Q: What does HSE06 ΔSCF on r²SCAN+rVV10 geometries give for a surface Si atom (bonded to 3 N, and to Cl of the adsorbate; 0.2 Å below the adsorbate-free surface's top heavy atom) beside reacted BCl3 (split into BCl2 (on N and Si) and Cl (on Si)) on bare (0001)-oriented β-Si3N4 surface (at a coverage of 0.67/nm²) (remark: its lab check passed, but had no case like this; the surface is metastable, as it has a lower form; other products may be lower)?
A: The Si 2p3/2 binding energy (referenced to the vacuum level of the adsorbate-free surface, calibrated to one measured line) is 108.06 eV and the ΔBE(Si 2p3/2) vs. the substrate peak is 1.25 eV.